Q: What does PBE give for tetragonal Cr2CN in P4/mmm (remark: not the ground state)?
A: The ρ_calc is 6.232 g/cc, the avg. NN distance r_NN is 2.048 angstrom, the unit cell dimension a is 2.897 angstrom, the length of lattice vector c is 4.129 angstrom and the mean Cr-site bond distance (CN = 6) is 2.054 angstrom.

Q: What does PBEsol give for Y3Sc2GaN6 in P3m1 (-1.6% biaxial strain in the (11-20) plane)?
A: The total energy per atom referenced to zero strain is 7.681 meV/atom and the average of the two in-plane principal stresses (tension taken as positive) is -6.212 GPa.

Task: estimate the PBEsol result for orthorhombic ScAgSe2 in P2_12_12_1.
Answer: effective mass of electrons 0.86 m₀

Q: What does PBEsol give for tetragonal Th3Ge2 in P4/mbm (-2.25% biaxial strain parallel to (001)) (remark: without LO-TO splitting)?
A: The highest-frequency Γ mode without LO–TO splitting is 214 cm^-1.

Task: estimate the LDA result for orthorhombic IrCo5 in Cmmm (ε_[100] = -3%, uniaxial).
Answer: near-Fermi-level density of states (DOS, window half-width ≈ 0.2 eV) 1.646 states/eV per atom, degree of spin polarisation around E_F -6.74 % and highest spin magnetic moment among all atomic sites 1.321 μ_B

Q: What does MACE-MPA-0 (machine-learned potential) give for cubic Ag2CoSn in Fm-3m?
A: The average volume per atom is 17.4 A^3/atom.

Q: What does mBJ give for rhombohedral ordered AlAs0.5Sb0.5 in R3m?
A: The hole effective mass m_h* harmonically averaged over directions is 0.255 m₀.

Q: What does PET-OMAD-S (machine-learned potential) give for tetragonal Si2CGe in P-4m2 (-1% biaxial strain parallel to (001))?
A: The lowest Γ-point phonon frequency excluding acoustic modes (imaginary reported as negative) is 164.3 cm^-1.

Q: What does PBEsol give for orthorhombic ordered Ge0.25Si0.75O2 in Cmmm?
A: The average volume per atom is 8.2 A^3/atom.

Task: estimate the PBEsol result for TiBiAl2O6 in P4/mmm.
Answer: magnetic moment per atom 0.10 μB per atom

Q: What does r2SCAN give for tetragonal Nb2HfO6 in P4_2/mnm?
A: The average volume per atom is 12.1 A^3/atom.

Q: What does PBE give for rhombohedral Fe4Ni in R-3m?
A: The near-Fermi-level density of states (DOS, window half-width ≈ 0.2 eV) is 1.033 states/eV per atom, the degree of spin polarisation around E_F is -64.82 % and the highest spin magnetic moment among all atomic sites is 2.631 μ_B.